Simulation summary

polar orthorhombic (Pca21) Hf0.5Zr0.5O2 with Ti on 6.25% of the cation sites (clamped to the polar phase's (111) plane at -2% biaxial strain, in its own lowest orientation, one quasi-random Hf15Zr15Ti2O64 cell) was studied in r2SCAN+rVV10, where its mean Bader charge on Ti atoms equals 2.36 e, its mean Bader charge on Hf atoms equals 2.72 e, its mean Bader charge on Zr atoms equals 2.69 e and its mean Bader charge on O atoms equals -1.34 e.
monoclinic (P21/c) ZrO2 with Ti on 6.25% of the cation sites (clamped to the polar phase's (001) plane at +2% biaxial strain, in its own lowest orientation, one quasi-random Zr30Ti2O64 cell) was studied in r2SCAN+rVV10, where its mean Bader charge on Ti atoms equals 2.35 e, its mean Bader charge on Zr atoms equals 2.68 e and its mean Bader charge on O atoms equals -1.33 e.
Within r2SCAN+rVV10, titanium-doped HfO2, monoclinic P21/c polymorph, 6.25% cation-site doping (polar-phase (001) in-plane lattice, ε_∥ = -2%, this phase in its lowest-energy epitaxial orientation, single quasirandom Hf30Ti2O64 supercell) is found to have a mean Bader charge on Ti atoms of 2.35 e, a mean Bader charge on Hf atoms of 2.71 e and a mean Bader charge on O atoms of -1.34 e.
Within r2SCAN+rVV10, tetragonal (P42/nmc) Hf0.5Zr0.5O2 with Ti on 9.38% of the cation sites (stress-free, one quasi-random Zr15Hf14Ti3O64 cell) is found to have a mean Bader charge on Ti atoms of 2.34 e, a mean Bader charge on Hf atoms of 2.73 e, a mean Bader charge on Zr atoms of 2.70 e and a mean Bader charge on O atoms of -1.34 e.